Task: estimate the r²SCAN result for the (102) facet of Ba₄Zr₃O₁₀ (I4/mmm) (top layer ZrO₂, then BaO, BaO, ZrO₂ and BaO, from the bulk band edges).
Answer: electron affinity 1.0 eV

Task: estimate the HSE result for the (110) surface of zinc-blende CuCl (F-43m) (ending in half a plane of CuCl over CuCl, from the bulk band edges).
Answer: electron affinity 3.8 eV

Q: What does HSE give for the (10-10) surface of CuH (P63mc) (ending in CuH over CuH, from the bulk band edges)?
A: The electron affinity is 3.5 eV.

Task: estimate the r2SCAN+rVV10 result for the (11-20) facet of Cs₃Y₂Br₉ (R-3c) (top layer 2 Br, then 2 Cs, from the bulk band edges).
Answer: electron affinity 1.9 eV

Q: What does r²SCAN give for the (110) surface of La3NbO7 (C2221) (ending in O over 2 O, from the bulk band edges)?
A: The electron affinity is 2.4 eV.

Task: estimate the r2SCAN+U result for the (10-1) facet of double perovskite Nd₂CoMnO₆ (top layer O, then O and O, from the bulk band edges) (remark: 4f levels left out).
Answer: electron affinity 4.0 eV

Task: estimate the r2SCAN+rVV10 result for the (111) surface of C22H24CuN4O4 (P-1) (ending in half a plane of H over half a plane of H and H, from the bulk band edges).
Answer: electron affinity 3.7 eV

Q: What does HSE give for the (010) facet of Ba₂V₂O₇ (C2/m) (top layer Ba, then 2 O, from the bulk band edges)?
A: The electron affinity is 1.0 eV.

Q: What does HSE give for the (101) facet of NdMnPO (P4/nmm) (top layer P, then MnO, from the bulk band edges) (remark: 4f levels left out)?
A: The electron affinity is 3.5 eV.

Task: estimate the HSE result for the (110) facet of C₁₂H₁₆AgBF₄N₄O₂ (P-4) (top layer H (out of HF), then N, C, CH and H₂N, from the bulk band edges).
Answer: electron affinity 1.0 eV

Q: What does HSE give for the (120) facet of Cu₂CdSiSe₄ (Pmn2₁) (top layer CuSe, then CdSe and Se, from the bulk band edges)?
A: The electron affinity is 3.9 eV.

Q: What does r2SCAN+U give for the (010) facet of marinite Li₂Mn(SO₄)₂ (top layer O (out of LiO₂), then SO, LiO (out of LiO₂) and O, from the bulk band edges)?
A: The electron affinity is 2.7 eV.

Q: What does HSE give for the (001) facet of Pd(AsF₆)₂ (P-1) (top layer F, then F, F and As, from the bulk band edges)?
A: The electron affinity is 7.0 eV.

Task: estimate the HSE result for the (110) surface of ScRhTe (F-43m) (ending in ScRhTe over ScRhTe, from the bulk band edges).
Answer: electron affinity 2.6 eV

Q: What does HSE give for the (201) facet of Mg₇NiO₈ (P4/mmm) (top layer Mg₂O₂, then Mg₂O₂ and MgNiO₂, from the bulk band edges)?
A: The electron affinity is 0.5 eV.

Task: estimate the r2SCAN+rVV10 result for the (101) facet of As₂Se₃ (Pnma) (top layer Se, then Se, from the bulk band edges).
Answer: electron affinity 4.8 eV

Task: estimate the HSE result for the (100) facet of MnSc₂O₄ (Fd-3m) (top layer a half layer of Mn, then 2 O, from the bulk band edges).
Answer: electron affinity 1.0 eV

Task: estimate the r²SCAN result for the (010) surface of Sr2CeO4 (Pbam) (ending in O over Sr, from the bulk band edges).
Answer: electron affinity 1.7 eV

Q: What does r2SCAN+rVV10 give for the (114) facet of AgAl₃As₂Te₂ (P-4m2) (top layer AlAsTe, then AgAl, from the bulk band edges)?
A: The electron affinity is 3.9 eV.

Q: What does r2SCAN+rVV10 give for the (110) facet of AgNb₂PS₁₀ (C2/c) (top layer S, then AgS₃, P, Ag and S, from the bulk band edges)?
A: The electron affinity is 4.0 eV.

Q: What does HSE give for the (010) facet of GaNbO₄ (C2/m) (top layer GaNbO₄, then GaNbO₄, from the bulk band edges)?
A: The electron affinity is 3.1 eV.

Q: What does HSE give for the (010) facet of ZnP₄O₁₁ (P-1) (top layer O, then O, 2 O, P, PO, P and O, from the bulk band edges)?
A: The electron affinity is 3.1 eV.

Task: estimate the HSE result for the (10-1) facet of Ca₂MgSi₂O₇ (P2₁/c) (top layer a half layer of O, then Ca, a half layer of O and Mg, from the bulk band edges).
Answer: electron affinity 0.1 eV

Task: estimate the r²SCAN result for the (110) facet of FeCr₂Se₄ (C2/m) (top layer a half layer of Fe, then Se, from the bulk band edges).
Answer: electron affinity 5.0 eV